compound; symmetry; system; functional; remark; result
trigonal Zr4TiVN6; P3m1; -; DFT (PBEsol); -; "elastic constant C33 452.3 GPa; elastic constant C44 201.2 GPa; Poisson's ratio (Hill average) 0.258; longitudinal speed of sound in a polycrystal 8.378 km/s; transverse speed of sound in a polycrystal 4.782 km/s; elastic Debye temperature 715.5 K"
trigonal CsScCdCl6; P312; -; DFT-LDA; -; "elastic constant C33 18.78 GPa; elastic constant C44 8.77 GPa; Poisson's ratio (Hill average) 0.364; longitudinal speed of sound in a polycrystal 3.083 km/s; transverse speed of sound in a polycrystal 1.427 km/s; elastic Debye temperature 152.4 K"
rhombohedral Ba2CuO2F; R-3m; -; vdW-DF-cx; -; "elastic constant C33 43.15 GPa; elastic constant C44 14.77 GPa; Poisson's ratio (Hill average) 0.373; longitudinal speed of sound in a polycrystal 3.567 km/s; transverse speed of sound in a polycrystal 1.605 km/s; elastic Debye temperature 193.8 K"
ZrNiCuSi2; I-4m2; -; DFT (PBEsol); -; "elastic constant C33 288.4 GPa; elastic constant C44 105.6 GPa; Poisson's ratio (Hill average) 0.278; longitudinal speed of sound in a polycrystal 6.717 km/s; transverse speed of sound in a polycrystal 3.726 km/s; elastic Debye temperature 516.6 K"
trigonal ordered ReS0.75Se1.25; P3m1; -; HSE06+D3(BJ); -; "elastic constant C33 96.15 GPa; elastic constant C44 28.34 GPa; Poisson's ratio (Hill average) 0.246"
SrCa2Cd; P4mm; -; DFT (PBEsol); -; "elastic constant C33 25.69 GPa; elastic constant C44 16.41 GPa; Drude plasma energy (mean over directions) 3.592 eV; Drude plasma energy (in the basal plane) 3.587 eV; Drude plasma energy (along c) 3.602 eV; resistivity times mean free path, ρλ (mean over directions) 18.30 10⁻¹⁶ Ω m²"
HgZnS2; P3m1; -; DFT (PBEsol); -; "elastic constant C33 129.1 GPa; elastic constant C44 19.28 GPa; Poisson's ratio (Hill average) 0.350; longitudinal speed of sound in a polycrystal 3.931 km/s; transverse speed of sound in a polycrystal 1.886 km/s; elastic Debye temperature 224.8 K"
trigonal TiSi2C3; P3m1; -; r2SCAN meta-GGA; -; "elastic constant C33 443.6 GPa; elastic constant C44 44.45 GPa; Poisson's ratio (Hill average) 0.296; longitudinal speed of sound in a polycrystal 9.765 km/s; transverse speed of sound in a polycrystal 5.252 km/s; elastic Debye temperature 779.2 K"
trigonal WIr2Si2; P-3m1; -; DFT (PBEsol); -; "elastic constant C33 301.9 GPa; elastic constant C44 49.77 GPa; Drude plasma energy (mean over directions) 5.670 eV; Drude plasma energy (in the basal plane) 5.726 eV; Drude plasma energy (along c) 5.559 eV; resistivity times mean free path, ρλ (mean over directions) 8.993 10⁻¹⁶ Ω m²"
rhombohedral In5N3P2; R-3m; -; r2SCAN meta-GGA; -; "elastic constant C33 220.6 GPa; elastic constant C44 68.17 GPa; Poisson's ratio (Hill average) 0.306; longitudinal speed of sound in a polycrystal 5.298 km/s; transverse speed of sound in a polycrystal 2.800 km/s; elastic Debye temperature 372.4 K"
trigonal Ni2CuIn3; P-3m1; -; HSE06 hybrid DFT; -; "elastic constant C33 190.6 GPa; elastic constant C44 38.90 GPa; Poisson's ratio (Hill average) 0.338; longitudinal speed of sound in a polycrystal 4.331 km/s; transverse speed of sound in a polycrystal 2.140 km/s; elastic Debye temperature 286.1 K"
tetragonal CuGaCl4; I-4; -; vdW-DF; doubtful: it relaxed to a cell whose proportions differ from the given one's by over 8%; "elastic constant C33 22.38 GPa; elastic constant C44 10.71 GPa; Poisson's ratio (Hill average) 0.284; longitudinal speed of sound in a polycrystal 2.793 km/s; transverse speed of sound in a polycrystal 1.535 km/s; elastic Debye temperature 169.6 K"
trigonal Sn2Ge4SeTe5; P3m1; -; DFT (PBEsol); -; "elastic constant C33 53.95 GPa; elastic constant C44 34.43 GPa; Poisson's ratio (Hill average) 0.228; longitudinal speed of sound in a polycrystal 3.561 km/s; transverse speed of sound in a polycrystal 2.114 km/s; elastic Debye temperature 232.3 K"
trigonal InGaBP3; P3m1; -; DFT (PBEsol); -; "elastic constant C33 219.8 GPa; elastic constant C44 44.13 GPa; Poisson's ratio (Hill average) 0.276; Vickers hardness (empirical estimate) 7.007 GPa; longitudinal speed of sound in a polycrystal 5.935 km/s; transverse speed of sound in a polycrystal 3.302 km/s"
rhombohedral La2RuCu3; R-3m; -; DFT (PBEsol); -; "elastic constant C33 167.3 GPa; elastic constant C44 45.57 GPa; Drude plasma energy (mean over directions) 3.684 eV; Drude plasma energy (in the basal plane) 3.926 eV; Drude plasma energy (along c) 3.143 eV; resistivity times mean free path, ρλ (mean over directions) 13.70 10⁻¹⁶ Ω m²"
hexagonal Ca2PtAuP2; P-6m2; -; optPBE-vdW; -; "elastic constant C33 96.74 GPa; elastic constant C44 27.96 GPa; Poisson's ratio (Hill average) 0.313; longitudinal speed of sound in a polycrystal 4.193 km/s; transverse speed of sound in a polycrystal 2.188 km/s; elastic Debye temperature 264.5 K"
W2P3; P-6m2; -; DFT (PBEsol); -; "elastic constant C33 458.5 GPa; elastic constant C44 96.16 GPa; Poisson's ratio (Hill average) 0.283; longitudinal speed of sound in a polycrystal 5.703 km/s; transverse speed of sound in a polycrystal 3.137 km/s; elastic Debye temperature 418.6 K"
AgAsF4; P4/mmm; -; DFT (PBEsol); -; "elastic constant C33 149.4 GPa; elastic constant C44 10.78 GPa; Poisson's ratio (Hill average) 0.382; longitudinal speed of sound in a polycrystal 4.869 km/s; transverse speed of sound in a polycrystal 2.129 km/s; elastic Debye temperature 305.0 K"
Sr2AuP; R3m; -; DFT (PBEsol); -; "elastic constant C33 52.57 GPa; elastic constant C44 17.87 GPa; Poisson's ratio (Hill average) 0.290; longitudinal speed of sound in a polycrystal 3.214 km/s; transverse speed of sound in a polycrystal 1.747 km/s; elastic Debye temperature 185.9 K"
tetragonal Y2PdN2; I4/mmm; -; DFT (PBEsol); -; "elastic constant C33 351.0 GPa; elastic constant C44 58.13 GPa; Poisson's ratio (Hill average) 0.261; longitudinal speed of sound in a polycrystal 6.229 km/s; transverse speed of sound in a polycrystal 3.543 km/s; elastic Debye temperature 478.7 K"
Zr2Zn2GaSn; P-6m2; -; HSE06 hybrid DFT; -; "elastic constant C33 154.2 GPa; elastic constant C44 83.89 GPa; Poisson's ratio (Hill average) 0.258; longitudinal speed of sound in a polycrystal 5.119 km/s; transverse speed of sound in a polycrystal 2.924 km/s; elastic Debye temperature 366.2 K"
tetragonal Sc2RhAu; P4/mmm; -; HSE06 hybrid DFT; -; "elastic constant C33 157.3 GPa; elastic constant C44 56.56 GPa; Poisson's ratio (Hill average) 0.330; longitudinal speed of sound in a polycrystal 4.623 km/s; transverse speed of sound in a polycrystal 2.330 km/s; elastic Debye temperature 296.6 K"
Cu2ZnAsS4; I-42m; -; DFT (PBEsol); -; "elastic constant C33 98.86 GPa; elastic constant C44 19.03 GPa; Poisson's ratio (Hill average) 0.394; longitudinal speed of sound in a polycrystal 4.902 km/s; transverse speed of sound in a polycrystal 2.053 km/s; elastic Debye temperature 259.6 K"
rhombohedral Sc2Al3Ge; R-3m; -; HISS; -; "elastic constant C33 193.8 GPa; elastic constant C44 84.61 GPa; Poisson's ratio (Hill average) 0.190; longitudinal speed of sound in a polycrystal 7.253 km/s; transverse speed of sound in a polycrystal 4.489 km/s; elastic Debye temperature 567.4 K"
CsSrH2F; P4/mmm; -; SOGGA; -; "elastic constant C33 98.07 GPa; elastic constant C44 14.21 GPa; Poisson's ratio (Hill average) 0.230; longitudinal speed of sound in a polycrystal 3.691 km/s; transverse speed of sound in a polycrystal 2.187 km/s; elastic Debye temperature 258.4 K"
tetragonal W3VGeSi7; P4mm; -; DFT (PBEsol); -; "elastic constant C33 495.5 GPa; elastic constant C44 204.3 GPa; Poisson's ratio (Hill average) 0.172; longitudinal speed of sound in a polycrystal 7.081 km/s; transverse speed of sound in a polycrystal 4.455 km/s; elastic Debye temperature 615.5 K"
LiCaSeCl; R3m; -; DFT (PBEsol); -; "elastic constant C33 35.70 GPa; elastic constant C44 4.27 GPa; Poisson's ratio (Hill average) 0.427; longitudinal speed of sound in a polycrystal 3.377 km/s; transverse speed of sound in a polycrystal 1.204 km/s; elastic Debye temperature 132.3 K"
tetragonal TiFeNiSi2; I-4m2; -; HSE06 hybrid DFT; -; "elastic constant C33 366.2 GPa; elastic constant C44 88.66 GPa; Poisson's ratio (Hill average) 0.285; longitudinal speed of sound in a polycrystal 7.533 km/s; transverse speed of sound in a polycrystal 4.133 km/s; elastic Debye temperature 589.6 K"
hexagonal HfScB4; P6/mmm; superlattice with a 1 + 1 repeat; DFT (PBEsol); -; "elastic constant C33 413.3 GPa; elastic constant C44 232.5 GPa; Drude plasma energy (mean over directions) 5.451 eV; Drude plasma energy (in the basal plane) 5.490 eV; Drude plasma energy (along c) 5.372 eV; resistivity times mean free path, ρλ (mean over directions) 11.87 10⁻¹⁶ Ω m²"
tetragonal VZrTa2Ge2; I4mm; -; DFT (PBEsol); -; "elastic constant C33 320.7 GPa; elastic constant C44 38.27 GPa; Poisson's ratio (Hill average) 0.366"
In7NP6; I-4m2; -; DFT (PBEsol); -; "elastic constant C33 96.31 GPa; elastic constant C44 42.79 GPa; Poisson's ratio (Hill average) 0.303; Vickers hardness (empirical estimate) 4.991 GPa; longitudinal speed of sound in a polycrystal 4.823 km/s; transverse speed of sound in a polycrystal 2.566 km/s"
tetragonal BaInAl; I4/mmm; -; vdW-DF3-opt2; -; "elastic constant C33 55.22 GPa; elastic constant C44 15.46 GPa; Poisson's ratio (Hill average) 0.234; longitudinal speed of sound in a polycrystal 3.262 km/s; transverse speed of sound in a polycrystal 1.922 km/s; elastic Debye temperature 201.8 K"